* gaseous Fe(nacnac)3, nacnac: N,N'-dimethyl-2,4-pentanediiminato: PBE0-D3(BJ) (remark: a ground state's spin is unsure) dipole moment 0.46 D, HOMO energy -4.66 eV, calculated HOMO-LUMO gap 3.75 eV, zero-point energy 1544.6 kJ/mol, standard entropy at 298 K 795 J/(mol K), harmonic wavenumber of the strongest infrared band 1635 cm-1
* free pair of neutral selenium and silver atoms, lowest state found, positive when the dipole vector (− to +) points toward Ag: scalar-relativistic r2SCAN dipole moment (1.3 Å apart) 0.99 D, dipole moment (1.4 Å apart) 1.48 D, dipole moment (1.5 Å apart) 1.88 D, dipole moment (1.6 Å apart) 2.24 D, dipole moment (1.8 Å apart) 2.84 D, dipole moment (2 Å apart) 3.29 D
* gaseous Mg(mmp)2, mmp: 1-methoxy-2-methyl-2-propoxo: PBE0-D3(BJ) dipole moment 2.98 D, HOMO energy -6.37 eV, calculated HOMO-LUMO gap 6.04 eV, zero-point energy 835.7 kJ/mol, standard entropy at 298 K 575 J/(mol K), harmonic wavenumber of the strongest infrared band 1147 cm-1
* gaseous Cu(NEtMe), name: (ethylmethylamido)copper: ωB97M-V without VV10//ωB97X-D3(BJ) dipole moment 2.86 D
* gaseous Mo(OSi(OH)(OSiH3)2)Cl4: ωB97X-D3(BJ) dipole moment 2.38 D
* gaseous GaMe3(PH3), name: trimethyl(phosphine)gallium: ωB97M-V without VV10//ωB97X-D3(BJ) dipole moment 3.08 D
* gaseous GeCl2(C2H4), name: dichloro(ethylene)germanium: ωB97M-V without VV10//ωB97X-D3(BJ) dipole moment 3.38 D
* gaseous AsMe: PBE0-D3(BJ) dipole moment 1.08 D, HOMO energy -6.33 eV, calculated HOMO-LUMO gap 4.00 eV, zero-point energy 93.2 kJ/mol, standard entropy at 298 K 256 J/(mol K), harmonic wavenumber of the strongest infrared band 587 cm-1
* gaseous Fe(C4H6), name: (butadiene)iron: ωB97M-V without VV10//ωB97X-D3(BJ) dipole moment 1.33 D
* free pair of neutral sulfur and titanium atoms, lowest state found, positive when the dipole vector (− to +) points toward Ti: scalar-relativistic r2SCAN dipole moment (1.6 Å apart) 2.80 D, dipole moment (1.8 Å apart) 3.80 D
* an isolated pair of neutral Co and W atoms, lowest electronic state found, positive if the W end is positive: scalar-relativistic r2SCAN dipole moment (0.3 Å apart) -0.34 D, dipole moment (0.35 Å apart) 0.54 D, dipole moment (0.4 Å apart) -0.81 D, dipole moment (0.45 Å apart) -0.29 D, dipole moment (0.5 Å apart) -0.18 D, dipole moment (0.6 Å apart) 4.90 D
* free pair of neutral germanium and silver atoms, lowest state found, positive when the dipole vector (− to +) points toward Ag: scalar-relativistic r2SCAN dipole moment (1.3 Å apart) 0.00 D, dipole moment (1.4 Å apart) 0.36 D, dipole moment (1.5 Å apart) 0.71 D, dipole moment (1.6 Å apart) 0.22 D, dipole moment (1.8 Å apart) 0.69 D, dipole moment (2 Å apart) 0.95 D
* an isolated pair of neutral Pt and Pb atoms, lowest electronic state found, positive if the Pb end is positive: scalar-relativistic r2SCAN dipole moment (0.45 Å apart) -0.37 D, dipole moment (0.5 Å apart) 1.06 D, dipole moment (0.6 Å apart) 2.05 D, dipole moment (0.7 Å apart) 2.08 D, dipole moment (0.8 Å apart) 2.07 D, dipole moment (0.9 Å apart) 1.90 D
* free pair of neutral tin and bismuth atoms, lowest state found, positive when the dipole vector (− to +) points toward Bi: scalar-relativistic r2SCAN dipole moment (0.4 Å apart) -1.39 D, dipole moment (0.45 Å apart) 1.13 D, dipole moment (0.5 Å apart) 3.28 D, dipole moment (0.6 Å apart) 0.91 D, dipole moment (0.7 Å apart) 0.26 D, dipole moment (0.8 Å apart) 1.27 D
* gaseous Co(NH2)2Cp(CO): ωB97X-D3(BJ) dipole moment 3.21 D
* gaseous Si(CH3)3(OSiH2OSiH2OSiH2OSiH2Cl): ωB97X-D3(BJ) dipole moment 1.73 D